First-principles data

Formula; Symmetry; System; Method; ΔEf [eV]
tetragonal NiFeMn; I4mm, No. 107; neutral Mn monovacancy (VMn), 54-atom cell, from the pure elements; PET-OMat-S (machine-learned potential); 1.38